{"formula": "Cu₂AlBSe₄", "sg": "I4̄", "xc": "r²SCAN", "band edge's slope at 300 K (valence edge at a fixed lattice) [meV/K]": -0.02, "band edge's zero point shift (valence edge at a fixed lattice) [meV]": 17, "band edge's shift at 300 K (valence edge at a fixed lattice) [meV]": 8}
{"formula": "TaMoC", "sg": "P4/nmm", "xc": "PBEsol + SOC", "highest phonon energy [meV]": 86}